DFT results

RPBE//r2SCAN+rVV10 predicts that the reaction Si2H6(g) → SiH3* + SiH3* (dissociative adsorption; SiH3 goes to the Si atom and SiH3 to the C atom) at two bonded surface atoms (bare Si and bare C) on 4H-SiC(11-20) slab with the remaining surface sites capped by H atoms (simulation cell of area 1.07 nm²) (remark: not checked against measurements) has an adsorption energy before reaction (negative if bound) of 0.22 eV and a reaction energy (from the separated reactants to the product) of -1.09 eV.

LAK with a full core hole on r2SCAN geometries predicts that an O atom (of a hydroxyl; neighbours In at 2.16 Å (which has 5 O), In at 2.24 Å (6 O), In at 2.30 Å (6 O); H at 1.020 Å; 1.02 Å from the defect) at interstitial H (charge +1; as a hydroxyl; nearest metals In at 2.3 Å, In at 2.6 Å, In at 2.7 Å, In at 2.7 Å and Ga at 3.0 Å) in amorphous multicomponent oxide with In, Ga and Zn cations in a mole ratio of 2:2:1 (remark: such values missed their lab check; a learned potential made the glass; includes a lasting rearrangement of the glass) has a shift of the onset of the O K-edge absorption (relative to the same atom without the defect) of 2.19 eV and a shift of the centroid of the O K-edge absorption (relative to the same atom without the defect) of 1.39 eV.

optB86b-vdW on r2SCAN geometries predicts that titanium impurity atoms dissolved in cubic Ni3Si (trinickel silicide) in Pm-3m (Δμi ≤ 0 and vacancy E_f ≥ 0 as the only bounds on the rich limits, no limits from other compounds) (remark: the same calculation in r2SCAN missed its lab check; this route is in doubt) has an equilibrium activation energy of diffusion by Ni vacancies, from its most stable site (Ni-rich) of 4.06 eV and an equilibrium activation energy of diffusion by Ni vacancies, from its most stable site (Si-rich) of 1.81 eV.

PBE0-D3(BJ)/SMD//B3LYP-D4 predicts that the aqueous cleavage of the Si-Si bond of SiH2(NH2)-SiH3 (a cluster model of silicon-rich nitride) by HF (3 additional explicit water molecules, 1 M etchant, associative mechanism) (remark: this method missed its lab check) has a Gibbs energy of the product complex relative to the separated reactants (25 °C) of -119.9 kJ/mol.

r2SCAN gives Re_Ta in a-TaB2 (sample mean, one value per site) (remark: not checked against measurements; a learned potential made the glass; sites were chosen for an easy hop of the host's atom) a binding energy to a neighbouring Ta vacancy (positive if they attract) of -0.01 eV, a barrier to hop into a neighbouring Ta vacancy of 1.62 eV and an activation energy of the vacancy hop relative to Ta's own (barrier difference less binding) of -0.26 eV.

harmonic transition-state theory on rev-vdW-DF2 gives Al(CH3CH(CH2)CH3)3(ads) → Al(CH3CH(CH2)CH3)2(ads) + CH3CH(CH2)CH3(ads) on NiAl(110) (Al/Ni termination) precovered with 1.8 PF3 per nm² (A = 1.64 nm²) (remark: this method missed its lab check on clean surfaces' barriers; the saddle has no imaginary mode on a rigid slab; may be too fast, as any rise to the separated fragments isn't counted) a log10 of the reaction probability per collision from the gas (300 °C, if the layer doesn't block it) of 0.0.

r2SCAN ΔSCF predicts that an In atom (neighbours O at 2.09, 2.16, 2.18, 2.21 and 2.29 Å; H at 1.92 Å; nearest metal In at 3.15 Å; 1.92 Å from the defect) at an O vacancy holding two H (charge +2; as one H on metal and a hydroxyl; the missing O was bonded to 3 In and 1 Ga; nearest metals In at 2.1 Å, Ga at 2.2 Å, In at 2.2 Å, In at 2.5 Å and In at 3.4 Å) in non-crystalline In-Ga oxide of metal composition In:Ga = 3:1 (remark: not checked against measurements; a learned potential made the glass; without the cell's charged background, about 0.2 eV higher per unit of positive charge) has a core-level In 3d binding-energy shift (relative to its element's mean in the defect-free film) of 0.02 eV.

rev-vdW-DF2 gives Si2Cl6(ads) on TaSi2(10-12) (Si-term., 2.6 N(CH3)2/nm² preadsorbed) (A = 1.53 nm²) a longest Cl-Si bond length within the adsorbate of 2.06 Å and a Si-Si bond length within the adsorbate of 2.35 Å.

harmonic transition-state theory on r2SCAN+rVV10//rev-vdW-DF2 predicts that the elementary step Mo(CO)6* → Mo(CO)5* + CO* on the Si-terminated tetragonal MoSi2(112) slab bearing 4.8 H per nm² (A = 1.65 nm²) (remark: the same calculation in rev-vdW-DF2 missed its lab check on clean surfaces' barriers; may be too fast, as any rise to the separated fragments isn't counted) has a log10 of the forward rate constant in s⁻¹ (200 °C) of 3.3, a log10 of the forward rate constant in s⁻¹ (300 °C) of 4.6 and a log10 of the forward rate constant in s⁻¹ (400 °C) of 5.6.

ωB97M-V//ωB97X-D3(BJ) predicts that the gas-phase oxidative addition Ir(acac)(CO)2 + H2S → IrH(acac)(SH)(CO)2 (acac: acetylacetonate) (remark: this method missed its lab check on transition metals' reaction enthalpies) has a reaction enthalpy at 298 K of -24.2 kJ/mol, a Gibbs energy of reaction at 100 °C and 1 bar of 30.4 kJ/mol, a Gibbs energy of reaction at 200 °C and 1 bar of 45.4 kJ/mol, a Gibbs energy of reaction at 300 °C and 1 bar of 60.3 kJ/mol and a Gibbs energy of reaction at 400 °C and 1 bar of 75.0 kJ/mol.

HSE06 ΔSCF on r2SCAN+rVV10 geometries gives a Mo atom (bonded to 2 O and 2 Cl, and to O of the surface) of intact adsorbed MoO2Cl2 on hydroxylated anatase TiO2(001) at a terminal OH coverage of 4.7 nm⁻² (surface concentration Γ = 0.78 nm⁻²) (remark: not checked against measurements; the real surface's full reconstruction is left out; less sure, as electrons probably drifted into a level that the hole pulls down; less sure for a transition metal in a compound) a core-level Mo 3d5/2 binding-energy shift (relative to Mo bonded to 2 O and 2 Cl in gaseous MoO2Cl2) of -0.92 eV.

r2SCAN+rVV10//rev-vdW-DF2 gives the reaction Si3H8* → SiH3SiH2SiH2* + H* on Si-terminated NiSi2(111) precovered with 15.6 Ni per nm² (1.15 nm² cell) (remark: the same calculation in rev-vdW-DF2 missed its lab check on clean surfaces' barriers) an energy of the transition state relative to the gas-phase reactant of -3.64 eV.

ωB97M-V//ωB97X-D3(BJ) gives the gas-phase dissociation Te(tBu)Cl → TeCl + tBu (remark: not checked against measurements) a bond dissociation energy at 0 K of 2.05 eV.

LAK on r2SCAN geometries predicts that an O atom (bonded to 4 In; 3.07 Å from the defect) at an O vacancy (charge +2; the missing O was bonded to 2 In and 1 Ga; nearest metals In at 2.3 Å, In at 2.4 Å, Ga at 3.3 Å, In at 3.4 Å and In at 3.6 Å) in non-crystalline In-Ga oxide of metal composition In:Ga = 1:1 (remark: such values missed their lab check; a learned potential made the glass) has a quadrupole coupling C_Q of ¹⁷O of -1.63 MHz.

HSE06 predicts that an yttrium-on-aluminum substitution (Y_Al) in cubic AlGa3P4 in P-43m (ordered alloy) has an only stable charge of 0.00 e.

PBE0-D3(BJ)//ωB97X-D3(BJ) gives the gas-phase dissociative ionization e⁻ + PMe2(NiPr2) → PMe2 + NiPr2⁺ (rearranged) + 2 e⁻ (remark: not checked against measurements) a thermochemical threshold energy at 0 K of 7.42 eV.